Computed values

r²SCAN on HSE06 geometries predicts that a substitutional Pt impurity at the Zr site in monoclinic ZrO₂ (charge -1, spin 1/2, about C1 symmetry, nucleus: O with 2 Zr at 1.99 to 2.07 Å and 1 Pt at 2.28 Å, 2.28 Å from the atom with the most spin) (remark: this charge is never the stable one) has a ¹⁷O CQ of -3.03 MHz and a net unpaired spin inside the atomic Voronoi polyhedron of 0.127 electrons.
DD-PBE0 on HSE06 geometries predicts that La on Hf's site next to S on O's site in monoclinic HfO2 (space group P21/c) (charge 0, spin 1/2, on the O site with 3 Hf at a mean 2.08 Å, about C1 symmetry, nucleus: O with 3 Hf at 2.10 to 2.15 Å, 2.55 Å from the atom with the most spin) (remark: this charge is never the stable one; the sign means little, as η is near 1) has a ¹⁷O CQ of 1.46 MHz.
r²SCAN on HSE06 geometries predicts that the complex formed by a substitutional Ca impurity at the Al site and a substitutional Cl impurity at the O site in sapphire (Al₂O₃) (charge +2, spin 1, about C1 symmetry, nucleus: O with 4 Al at 1.87 to 2.24 Å and 1 O at 2.11 Å, with the most spin) has a ¹⁷O CQ of -8.42 MHz and a net unpaired spin inside the atomic Voronoi polyhedron of 0.514 electrons.